compound	space group	theory	direct absorption edge (α = 1 μm⁻¹) [eV]	theoretical onset–gap separation (E_onset − E_gap) [eV]	direct absorption edge (α = 10 μm⁻¹) [eV]	absorption coefficient at 589 nm from direct transitions [per μm]	photovoltaic efficiency limit of a 0.5 μm film from direct optical transitions [%]
SrMnTeO₆	P312	r²SCAN+U shifted to the HSE06 gap	4.33	0.08	4.48	0.00	0.0
Fr₄Pd(PO₄)₂	P1̄	r²SCAN shifted to the HSE06 gap	4.72	0.77	5.52	0.00	0.0
CsRbV₂Br₈	R3̄	r²SCAN+U+rVV10 shifted to the HSE06 gap	3.27	0.05	3.37	0.00	2.1
Cs₂AlP₃O₁₀	P2₁/c	r²SCAN shifted to the HSE06 gap	7.93	1.39	8.90	0.00	0.0
Rb₃MoF₇	Cm	r²SCAN+U shifted to the HSE06 gap	6.76	2.60	7.61	0.00	0.0
FrTaB2O6	Pmn21	r²SCAN shifted to the HSE06 gap	5.59	0.63	5.82	0.00	0.0
Hf2ON2	P1	r²SCAN shifted to the HSE06 gap	3.57	0.57	4.20	0.00	1.3
MoF₄	P1	r²SCAN+U+rVV10 shifted to the HSE06 gap	3.59	0.61	5.55	0.00	1.2